DFT results

the gas-phase ion-pair formation e⁻ + TeMe(SH) → Te(SH)⁻ + CH3⁺ + e⁻
functional: r²SCAN-D4//ωB97X-D3(BJ)
remark: not checked against measurements
0 K thermochemical limit for the reaction: 10.19 eV

Ca–Nb pair (neutral atoms, isolated), lowest state found, E(AB) − E(A) − E(B)
functional: scalar-relativistic Hartree-Fock
remark: not checked against measurements
interaction energy at a separation of 2 Å: 3.827 eV
interaction energy at a separation of 2.2 Å: 1.994 eV
interaction energy at a separation of 2.4 Å: 0.938 eV

clean RuAl(110), N atom (bonded to 2 C and Si, and to Ru of the surface; one of 2 alike) of intact adsorbed SiH2(NMe2)2, coverage 1.00 × 10¹⁴ cm⁻²
functional: r²SCAN ΔSCF on r²SCAN+rVV10 geometries
remark: its lab check passed, but had no case like this; at best metastable, as a reacted form is lower
N 1s BE (vs. E_F, one-point calibration to experiment): 398.23 eV

SiHCl3 on an initially clean (111) surface of CoSi2, topmost layers Si-Co-Si, intact molecule, surface coverage 0.91 nm^-2
functional: rev-vdW-DF2
remark: not checked against measurements; at best metastable, as a reacted form is lower in r2SCAN+rVV10
adsorption energy E_ads (negative = exothermic): -0.37 eV

L12 TiIr3 (Pm-3m), r2SCAN structure
functional: r²SCAN + SOC
mean Fermi velocity v_F: 5.31 ×10⁵ m/s

amorphous HfO2 on amorphous In3GaZn2O8, model's only O atom bonded to four Zn in the amorphous In3GaZn2O8 in a stack
functional: PBEsol on HSE06 geometries
remark: atoms' shifts narrowly missed their lab check; one small model of the interface
initial-state O 1s chemical shift referenced to the mean peak position inside the amorphous In3GaZn2O8 layer: 0.35 eV

Pt (No. 225), Cl_i center, in 1 bar HCl + 1 bar H2, provided no compound precipitates
functional: RPBE on rescaled r²SCAN geometries
remark: not checked against measurements; run without spin, though r2SCAN would give the crystal moments; the small cell strains the interstitial, raising its energy
log10 of the equilibrium concentration of dissolved Cl in atoms per host atom at 100 °C: -89.7
log10 of the equilibrium concentration of dissolved Cl in atoms per host atom at 400 °C: -52.1
log10 of the equilibrium concentration of dissolved Cl in atoms per host atom at 800 °C: -34.5

splitting of CH3C(C)CC(CH)CH3* into co-products CH3C(C)CH* and CH3CC* on the (10-11) face of ruthenium
functional: rev-vdW-DF2
remark: this method missed its lab check
barrier height from the adsorbed reactant to the transition state: 0.79 eV